First-principles data

α-cristobalite SiO2(101) surface with 4.9 single silanol groups per nm², band of the antisymmetric Hf-O stretch of OH bonded to Hf (one mode per cell) at the reacting site before the step Hf-O-H* + Hf(NMe2)4 → Hf-O-Hf(NMe2)3* + HNMe2 (earlier: HfCl4 binds at O-H and loses Cl as HCl, then H2O replaces the grafted group's Cl with OH, releasing HCl (three times)), 1.6 nm² per periodic cell | rev-vdW-DF2 | bond length averaged over the stretching bonds: 2.038 Å